Computed values

When Ce1 O2 [Fm$\bar{3}$m, cubic] (fluorite lattice, pulled along [111], free to deform laterally and in shear) is calculated with r2SCAN, the lateral strain normal to both the tensile axis and [1$\bar{1}$0] at 1% elongation is -0.4 %, the lateral strain normal to both the tensile axis and [1$\bar{1}$0] at 2.5% elongation is -0.9 %, the lateral strain normal to both the tensile axis and [1$\bar{1}$0] at 5% elongation is -1.6 %, the lateral strain normal to both the tensile axis and [1$\bar{1}$0] at 7.5% elongation is -2.3 %, the lateral strain normal to both the tensile axis and [1$\bar{1}$0] at 10% elongation is -2.8 % and the lateral strain normal to both the tensile axis and [1$\bar{1}$0] at 12.5% elongation is -3.3 %.

We ran r2SCAN on As on O's site in monoclinic HfO2 [P21/c] (on the O site with 3 Hf neighbours at a mean 2.08 Å, net spin 0 μB at charge +7 and 1 μB at charge +6) (remark: it has rearranged away from the named sites; one charge is never the lowest (negative U); an unsure charge correction; this method missed its lab check) and found that its charge-state transition level (+7/+6) referenced to the VBM is 1.19 eV and its charge-state transition level (+7/+6) under the CBM is 3.39 eV.

When an O atom (bonded to 3 Ga; 2.94 Å from the defect) at an O vacancy (charge 0; the missing O was bonded to 3 Ga; nearest metals Ga at 1.5 Å, Ga at 1.7 Å, Ga at 2.2 Å, Ga at 3.3 Å and Ga at 3.5 Å) in am-Ga$_{2}$O$_{3}$ is calculated with r2SCAN (remark: not checked against measurements; a learned potential made the glass; with the core hole its sign may differ), the O 1s XPS binding energy shift (initial-state approximation) referenced to the mean of all O sites in the defect-free film is -0.10 eV and the initial-state O 1s core-level shift (CLS) from the same atom's binding energy in the pristine structure is -0.19 eV.

We ran PBEsol at r2SCAN's lattice on a complex of an O atom occupying a C lattice site and an O atom occupying a C lattice site (O$_{\mathrm{C}}$–O$_{\mathrm{C}}$) in 4H-SiC [P6$_{3}$mc, hexagonal] (4H polytype, charge 0, C1 symmetry, local vibrational mode: the highest of 2, mainly a stretch of Si-O) (remark: may lie within the host's longitudinal optical band) and found that its harmonic wavenumber is 975 1/cm.

When a regular Si-Si bond with added H near the interface of Si4O5N2 on Si(001) (Si side of interface 1, d = 1.0 Å) is calculated with HISS (remark: one site in one model; the passivant doesn't stay bonded at the defect; not checked against measurements), the hydrogen binding energy referenced to the free atom for a Fermi level at the silicon valence band edge (positive when bound) is 2.68 eV and the binding energy relative to an isolated H atom with the Fermi level at Si midgap (positive = bound) is 1.98 eV.

When disilazane adsorbed on α-cristobalite SiO2(101) with 4.9 single silanols per nm² (coverage 0.61 × 10¹⁴ cm⁻², molecular state) is calculated with ωB97M-V//r2SCAN+rVV10 (remark: the same calculation in r2SCAN+rVV10 missed its lab check), the E$_{ad}$ (negative values indicate attraction to the surface) is -0.61 eV.

When the Σ13 (111) twist grain boundary in fcc Ir is calculated with PBEsol (remark: not checked against measurements), the interfacial work of separation is 4.44 J m⁻².

We ran LAK ΔSCF on r2SCAN geometries on the mean line of the regular Hf atoms 3 to 5.5 Å from the metal in the monoclinic HfO2(010) in a stack of monoclinic HfO$_{2}$(010) film with W(110) top and bottom electrodes and 5.6 × 10¹⁴ cm⁻² of extra oxygen (remark: one small model of the interface; the oxide's binding energies are probably too high) and found that its Hf 4f binding-energy shift from gaseous HfF$_{4}$ (Fermi-level reference for the solid, vacuum-level reference for the gas) is -8.29 eV.

When the gas-phase reaction TaI → Ta + I is calculated with a collision-limit estimate on CCSD(T)//PBE0-D3(BJ) (remark: not checked against measurements; spin-orbit coupling is treated only roughly; a ground state's spin is unsure), the log10(k∞,max/s⁻¹) at 200 °C is -13.4, the log10(k∞,max/s⁻¹) at 300 °C is -8.5 and the log10(k∞,max/s⁻¹) at 400 °C is -5.2.

When an H atom (neighbours Zn at 1.65 Å (which has 4 O), Zn at 1.68 Å (3 O); nearest O at 2.53 and 2.75 Å) at an O vacancy holding one H (charge -1; as H on metal; the missing O was bonded to 4 Zn; nearest metals Zn at 1.3 Å, Zn at 1.7 Å, Zn at 1.7 Å, Zn at 2.8 Å and In at 3.3 Å) in amorphous In-Zn oxide (In:Zn = 1:3) is calculated with LAK on r2SCAN geometries (remark: such values missed their lab check, which had only other elements; a learned potential made the glass; it may ionize in a larger cell; metals trap two of the electrons, and in HSE06 such forms are almost never as stable as charge +1; includes a lasting rearrangement of the glass), the NQCC C_Q for ²H is 0.066 MHz and the electric field gradient asymmetry parameter is 0.43.

We ran ωB97M-V//ωB97X-D3(BJ) on the decomposition of gaseous SiF$_{3}$(NH$_{3}$)⁻ (loosely associated fragments) into neutral SiF$_{2}$(NH$_{3}$) and the F⁻ anion (remark: not checked against measurements) and found that its ΔE of dissociation at 0 K is 3.15 eV.

We ran BEEF-vdW on rev-vdW-DF2 geometries on an ordered monolayer of the phosphonic acid C4H11O3P (R-PO(OH)2 → RPO3H* + ½ H2, R = butyl) on pristine Ag(111) (grafting density 4.63 molecules/nm², 1 per simulation cell) (remark: this kind of calculation missed its lab check; such changes were mostly too negative) and found that its coating-induced work function change is -0.56 eV.

We ran r2SCAN with HSE06 band edges on a Cu atom occupying a Ba lattice site (Cu$_{\mathrm{Ba}}$) in rhombohedral BaTiO$_{3}$ [R3m, rhombohedral] (remark: such peaks were too low in GaN; this method missed its lab check on levels) and found that its peak photon energy emitted if electron capture by the +1 charge state is radiative is 1.42 eV.

We ran HSE06 on hexagonal Ni$_{2}$Si (structure optimized with r2SCAN) (remark: the lattice has imaginary phonons at 295 K in one or more functionals) and found that its specific Sharvin conductance, (0001) plane is 0.891 ×10¹⁵ S/m², its specific Sharvin conductance, (10$\bar{1}$0) plane is 0.945 ×10¹⁵ S/m², its specific Sharvin conductance, (11$\bar{2}$0) plane is 0.921 ×10¹⁵ S/m² and its specific Sharvin conductance, (10$\bar{1}$1) plane is 0.936 ×10¹⁵ S/m².

We ran B3LYP-D4/C-PCM on the TS3 structure on the Si–O cleavage pathway of Si(OSiH$_{3}$)$_{2}$F-OSiH$_{3}$ (a molecular model of SiO$_{2}$) reacting with NH$_{3}$ in water (3 further explicit waters, etchant at 1 mol/L, associative path; at this point: 3 H transfers) and found that its Si–O(leaving group) distance is 1.747 Å and its abs(ν$_{imag}$) is 530 1/cm.

When interstitial N at the Σ5 (310)[001] symmetric tilt grain boundary in CsCl-type NiAl (1.29 solute atoms per nm²) is calculated with PBEsol + Landauer transport (remark: the same calculation in r2SCAN missed its lab check on pure metals' clean boundaries), the segregation-induced change in GB specific resistance is 0.14 fΩ m², the area-specific resistance is 0.696 fΩ m², the 1 − T̄ (T̄ = mean electron transmission probability) is 41.2 % and the Landauer conductance per unit area is 0.5917 ×10¹⁵ S/m².

We ran LDA on CaSnO$_{3}$ (perovskite) (equilibrium Pnma lattice, pseudocubic axes a, b, c from shortest to longest) (remark: this method missed its lab check) and found that its a-axis length is 3.902 Å, its b-axis lattice constant is 3.918 Å, its c is 3.918 Å and its V per formula unit is 59.87 Å^3.

We ran transition-state theory on rev-vdW-DF2//r2SCAN+rVV10 on Mo(CO)6 adsorbed on a full inhibitor layer of butyltrihydroxysilane (bound by Si(nBu)(OH)3 + OH* → SiC4H11O3* + H2O; 3.6 per nm²), less one molecule per cell, on amorphous Al2O3 with 7.2 OH per nm² (1.11 nm² cell) (remark: not checked against measurements; one patch of a glass that a learned potential made; the reference layer relaxed to a lower form; the slab has a lower form; with estimated vibrations) and found that its Arrhenius activation energy of molecular desorption at 250 °C is 0.47 eV, its log10 of the rate constant for non-dissociative desorption in s⁻¹ at 150 °C is 10.8, its log10 of the rate constant for non-dissociative desorption in s⁻¹ at 250 °C is 11.9 and its log10 of the rate constant for non-dissociative desorption in s⁻¹ at 350 °C is 12.6.

When the gas-phase reaction IrF3 + NH3 → IrF2(NH2) + HF is calculated with r2SCAN-D4//PBE0-D3(BJ) (remark: not checked against measurements; a ground state's spin is unsure), the ΔH_298K for the reaction is -63.3 kJ/mol.

We ran r2SCAN on an extra Mo atom in organosilicate glass (SiCOH) with one methyl group to three Si (charge +2, mean over cells' lowest sites) (remark: the glass is a bond-switching model) and found that its Bader charge of Mo is 1.48 e and its total magnetisation is 4 μ_B.

When LaScO$_{3}$ (perovskite) (P21/c phase, (111) film, biaxial strain of +2%) is calculated with LDA (remark: not checked against measurements), the E(strained) − E(stress-free) is 38.2 meV per formula unit and the average in-plane stress σ$_{avg}$ (> 0 for tension) is 4.9 GPa.

We ran a collision-limit estimate on ωB97M(2)//PBE0-D3(BJ) with Lindemann falloff on the gas-phase reaction RuF5 → RuF4 + F (remark: not checked against measurements) and found that its log10 of the upper limit to the rate constant in s⁻¹ at 300 °C in 100 Pa of N$_{2}$ is -6.8.

We ran RPBE//rev-vdW-DF2 on CH$_{3}$NC(CH$_{2}$)NCH$_{3}$(ads) → CH$_{3}$NCCH$_{2}$(ads) + CH$_{3}$N(ads) on IrSi(011) with Si termination, axes b < a < c (remark: not checked against measurements) and found that its reaction energy E$_{rxn}$, non-interacting separate adsorbates is 0.19 eV.

When wurtzite Al0.67Sc0.33N with Mg on 4.17% of the cation sites and Si on 4.17% of the cation sites (stress-free, one quasi-random Al28Sc16Si2Mg2N48 cell) is calculated with PBEsol (remark: the same calculation in r2SCAN+rVV10 missed its lab check), the electromechanical coupling coefficient k_t² is 23.6 %.

We ran HSE06 on r2SCAN geometries on an O atom (bonded to 2 Ga and 1 Zn; 2.63 Å from the defect) at an O vacancy holding one H (charge +1; as H on metal; the missing O was bonded to 1 In and 3 Zn; nearest metals Zn at 1.9 Å, Zn at 2.3 Å, In at 2.6 Å, Zn at 2.9 Å and Ga at 3.2 Å) in a-InGaZnO$_{4}$ cooled at a rate of 270 × 10¹² K/s (remark: such values missed their lab check; a learned potential made the glass; includes a lasting rearrangement of the glass) and found that its ¹⁷O quadrupolar coupling constant C_Q is 6.10 MHz.

We ran optB88-vdW on rev-vdW-DF2 geometries on an ordered monolayer of the phosphonic acid C10H6F17O3P (R-PO(OH)2 → RPO3H* + H*, R = 1H,1H,2H,2H-perfluorodecyl, H* on a surface anion) on bare Cu2O(111) (remark: not checked against measurements; a non-stoichiometric surface may be more stable; a small difference, which magnifies errors; at one density or more, a proton has passed between the heads, so the equation gives their average form; at one density or more, includes a rearrangement of the surface; at one density or more, protons moved, so the layer isn't quite the equation's product) and found that its energy change per molecule added on taking the packing density from 1.61 to 2.15 per nm² (negative if energy is released) is -3.7 eV.

When ZrCl$_{4}$ on a free-standing WS$_{2}$ monolayer (coverage 0.72 × 10¹⁴ cm⁻², molecular state) is calculated with r2SCAN+rVV10, the net Bader charge of the adsorbate is -0.01 e and the vacuum level shift ΔE$_{vac}$ due to adsorption is 0.06 eV.

We ran r2SCAN on Ti in solid solution in Si2 Ta1 [P6$_{2}$22, hexagonal] (element-rich limits at μ$_{i}$ = μ$_{i}$(pure element) or where a vacancy formation energy reaches zero, other compounds neglected) (remark: not checked against measurements) and found that its activation energy for interstitial diffusion at equilibrium under Ta-rich conditions, referenced to the most stable site is 5.53 eV and its activation energy for interstitial diffusion at equilibrium under Si-rich conditions, referenced to the most stable site is 6.91 eV.

When the gas-phase DEA channel Te(CF$_{3}$) + e⁻ → Te⁻ + CF$_{3}$ is calculated with B2GP-PLYP-D3(BJ)//ωB97X-D3(BJ) (remark: not checked against measurements), the thermochemical threshold E$_{th}$(0 K) is 0.23 eV.

When the reaction In* + F* + C2H6(g) → In(C2H5)* + HF(g) at a top In atom (originally bonded to 3 O and 3 F) on F-terminated bixbyite In$_{2}$O$_{3}$(111) (3.4 F nm⁻²) (lateral cell area of 1.78 nm²) is calculated with ωB97M-V//r2SCAN+rVV10 (remark: not checked against measurements; a state may be metastable), the ΔE of ligand uptake is 2.00 eV.

We ran PBEsol on r2SCAN geometries on a recoiling As atom in GaAs [F-43m] (bonded to 4 Ga, 144-atom cell at 0 K, kicked along [-0.08 -1 -0.75], 33° from pointing at a bonded neighbour, on a line that passes 0.6 Å from the As atom 4.0 Å ahead, one trajectory after a recoil of 24.8 eV) (remark: not checked against measurements) and found that its excess energy of the relaxed damaged cell over the undamaged cell is 6.86 eV.

When the reaction Si-N + CH3OH → Si-OCH3 + H-N of one molecule with one Si-N bond in hydrogenated amorphous silicon nitride (SiN:H) with 20% H (modelled as Si44N62H26) (at one 1.76 Å bond picked as typical, with the attacked Si bonded to 4 N, and the leaving N to 3 Si at angles of 120° and 122° to the bond) is calculated with PBE0-D3(BJ) on r2SCAN+rVV10 geometries (remark: the same calculation in r2SCAN+rVV10 missed its lab check on reaction energies; the glass is a bond-switching model; the attacked bond doesn't fully break; includes a lasting rearrangement of the glass), the reaction energy relative to the gas-phase molecule and the pristine glass (negative = exothermic) is 2.15 eV.